First-principles data

Calculations on Sr3Sc2O6 (I4/mmm) with r2SCAN+rVV10 yield a minimum energy spacing between the highest and second-highest valence bands near the band edge of 0.12 eV, a hole effective mass in the lightest direction of 0.89 m₀, an absolute VBM offset between spin channels of 0.00 eV and a vertical energy spacing from the valence band edge to the next band below of 0.17 eV.